First-principles data

When isopropoxodimethylaluminium adsorbed on a full inhibitor layer of acetylacetone (enol) (bound by Hacac + OH* → C5H7O2* + H2O; 3.6 per nm²) on amorphous Al$_2$O$_3$ film surface with an areal OH density of 7.2/nm² (1.11 nm² surface unit cell) is calculated with transition-state theory on rev-vdW-DF2//r²SCAN+rVV10 (remark: not checked against measurements; one patch of a glass that a learned potential made; the slab has a lower form; with estimated vibrations), the Arrhenius activation energy E$_a$,des for desorption of the intact molecule, T = 250 °C is 1.39 eV, the decadic logarithm of the molecular desorption rate constant in s⁻¹ at 150 °C is 4.9, the decadic logarithm of the molecular desorption rate constant in s⁻¹ at 250 °C is 8.1 and the decadic logarithm of the molecular desorption rate constant in s⁻¹ at 350 °C is 10.2. When the reaction Al(N(CH3)2)2F* → Al(N(CH3)2)F* + N(CH3)2* on Al/Rh-terminated RhAl(110) is calculated with rev-vdW-DF2 (remark: this method puts whole depositions too far uphill), the energy of reaction with all species adsorbed separately is 0.20 eV. When oxygen vacancy (V_O) close to the interface between amorphous HfO$_2$ and amorphous InGa$_3$Zn$_2$O$_8$ (1.0 Å into the amorphous HfO2 from interface 1, total charge +2, reaction: H in the O vacancy + H on a nearby anion → the vacancy + H2) is calculated with HISS (remark: one path at one site in one model; the H2 is bound to the site; the end is hardly a minimum; the reactants have a lower arrangement; not checked against measurements), the energy change of the reaction (products minus reactants) is 0.70 eV. We ran HSE06 on tetragonal (P42/nmc) Hf0.5Zr0.5O2 with Lu on 18.8% of the cation sites and compensating vacancies on 4.69% of the O sites (stress-free, one quasi-random Hf13Zr13Lu6O61 cell) (remark: not checked against measurements; the tetragonal cell is distorted, and is tetragonal only on average; nearer to cubic than to tetragonal) and found that its min(a$_{pc}$, b$_{pc}$, c$_{pc}$) is 5.115 Å, its b$_{pc}$ (a$_{pc}$ ≤ b$_{pc}$ ≤ c$_{pc}$) is 5.133 Å and its maximum pseudocubic lattice parameter is 5.142 Å. We ran ωB97M-V/SMD//B3LYP-D4 on the first transition state in the aqueous cleavage of the Ga-O bond of Ga(OH)2(H2O)-OSn(OH)3 (a cluster model of an oxide of In, Ga, Zn or Sn, such as IGZO or ITO) by HF2⁻ (3 further explicit waters, etchant at 1 mol/L, a path on which the metal first binds the new group; at this point: Ga-F forms and H transfer) and found that its WBI(Ga–O_leaving) is 0.49, its IAO partial charge of the central Ga is 1.36 e, its IAO charge on the leaving O is -0.84 e and its Wiberg bond index of the forming Ga–F bond is 0.08. When interstitial O at the coherent twin boundary on (111) in Cu (Fm-3m) is calculated with RPBE on r²SCAN geometries (remark: not checked against measurements), the defect–fault interaction energy at the energetically preferred fault site, negative if attractive is -0.121 eV. When a B dopant on a N site in wurtzite gallium nitride (P6$_3$mc) (charge state +4, off-site B (interstitial–vacancy-like), free-carrier scattering neglected, defect concentration 1×10²⁰ cm⁻³) is calculated with HSE06 (partly with r²SCAN force constants) + T-matrix and Boltzmann transport (remark: the same calculation in r2SCAN missed its lab check on dopants that give free carriers; the defect's scattering is probably a little low; from a small supercell, whose images affect the defect strongly; the force constants are rough), the lattice thermal conductivity perpendicular to the c axis at 300 K is 56.5 W m⁻¹ K⁻¹ and the κ$_L$ ∥ c at 300 K is 53.7 W m⁻¹ K⁻¹. We ran RPBE on rescaled r²SCAN geometries on B bound to the Ti vacancy in cubic titanium nitride (Fm-3m) (remark: not checked against measurements) and found that its log₁₀ c$_v$ for 50% B trapping at 100 °C (c$_v$ in vacancies per host atom) is -47.9, its log₁₀ c$_v$ for 50% B trapping at 400 °C (c$_v$ in vacancies per host atom) is -26.7 and its log₁₀ c$_v$ for 50% B trapping at 800 °C (c$_v$ in vacancies per host atom) is -16.8.